Simulation summary

[harmonic transition-state theory on optB88-vdW//rev-vdW-DF2] CH3OH* → CH3O* + H* on Rh(211) precovered with 1.7 hfac nm⁻², 1.78 nm² cell, hfac: hexafluoroacetylacetonate (remark: the same calculation in rev-vdW-DF2 missed its lab check on clean surfaces' barriers; the layer has a lower arrangement that the search missed; the search may have missed a lower arrangement of the layer): lg(k_fwd/s⁻¹) at 200 °C = 3.6, lg(k_fwd/s⁻¹) at 300 °C = 5.3, lg(k_fwd/s⁻¹) at 400 °C = 6.5, log10(k_rev/s⁻¹) at 300 °C, per site at unit coverages = 3.1
[harmonic transition-state theory on r²SCAN+rVV10//rev-vdW-DF2] reaction Cu(hfac)(vtms)* → Cu(vtms)* + hfac* on Al/Cu-terminated θ-CuAl2(101), hfac: hexafluoroacetylacetonate, vtms: vinyltrimethylsilane, SiC5H12 (remark: the same calculation in rev-vdW-DF2 missed its lab check on barriers): lg(k_fwd/s⁻¹) at 200 °C = 11.2, lg(k_fwd/s⁻¹) at 300 °C = 11.5, lg(k_fwd/s⁻¹) at 400 °C = 11.7, log10 of the reactive sticking coefficient at 300 °C = 0.0
[harmonic transition-state theory on RPBE//rev-vdW-DF2] the reaction CHCCHC* → CCHCC* + H* on Si-terminated HfSi(210) (axes b < c < a): lg(k_fwd/s⁻¹) at 200 °C = -0.1, lg(k_fwd/s⁻¹) at 300 °C = 2.3, lg(k_fwd/s⁻¹) at 400 °C = 4.0, log10(k_rev/s⁻¹) at 300 °C, per site at unit coverages = 7.8
[harmonic transition-state theory on RPBE//rev-vdW-DF2] SiI3OC(CH3)(CHC(CH3)(O))(a) → SiI2OC(CH3)(CHC(CH3)(O))(a) + I(a) over NiSi(010) (Ni/Si-terminated, axes b < a < c) (remark: a lower, chelated state may have been missed; the barrier may be too low, as DFT didn't follow the whole path; it probably has a faster way to split; may include a sideways shift of the top layer, which this method favours): lg(k_fwd/s⁻¹) at 200 °C = 9.2, lg(k_fwd/s⁻¹) at 300 °C = 9.9, lg(k_fwd/s⁻¹) at 400 °C = 10.3
[harmonic transition-state theory on rev-vdW-DF2] (CH3)2NNH2* → CH3N(CH2)NH2* + H* on Ru(0001) precovered with 1.3 hfac nm⁻², 1.59 nm² cell, hfac: hexafluoroacetylacetonate (remark: this method missed its lab check on clean surfaces' barriers; may be too fast, as any rise to the separated fragments isn't counted): lg(k_fwd/s⁻¹) at 200 °C = 8.4, lg(k_fwd/s⁻¹) at 300 °C = 9.2, lg(k_fwd/s⁻¹) at 400 °C = 9.8
[harmonic transition-state theory on RPBE//rev-vdW-DF2] MoOCl4* + H* → MoOCl3* + HCl* on Mo(321) predosed to 10.8 H per nm², surface cell area 1.11 nm² (remark: it may split as it lands; close to its periodic image, so may depend on the cell's size; the path's real top is probably higher; only an estimate, as no saddle converged; may be too fast, as any rise to the separated fragments isn't counted; further bonds break past the saddle): log10 of the forward rate coefficient in s⁻¹ per surface site at 200 °C, for unit coverages of the reactants = 4.7, log10 of the forward rate coefficient in s⁻¹ per surface site at 300 °C, for unit coverages of the reactants = 6.4, log10 of the forward rate coefficient in s⁻¹ per surface site at 400 °C, for unit coverages of the reactants = 7.6
[harmonic transition-state theory on optB88-vdW//rev-vdW-DF2] reaction CN* → C* + N* on Al-terminated D023-ZrAl3(110) (remark: the same calculation in rev-vdW-DF2 missed its lab check on barriers): lg(k_fwd/s⁻¹) at 200 °C = 0.3, lg(k_fwd/s⁻¹) at 300 °C = 2.4, lg(k_fwd/s⁻¹) at 400 °C = 3.8, log10(k_rev/s⁻¹) at 300 °C, per site at unit coverages = -3.0
[harmonic transition-state theory on optB88-vdW//rev-vdW-DF2] Hf(NH)Br3(a) → Hf(NH)Br2(a) + Br(a) on HfN(100)-Hf/N (remark: the same calculation in rev-vdW-DF2 missed its lab check on barriers): lg(k_fwd/s⁻¹) at 200 °C = 5.6, lg(k_fwd/s⁻¹) at 300 °C = 6.8, lg(k_fwd/s⁻¹) at 400 °C = 7.7, log10(k_rev/s⁻¹) at 300 °C, per site at unit coverages = 11.2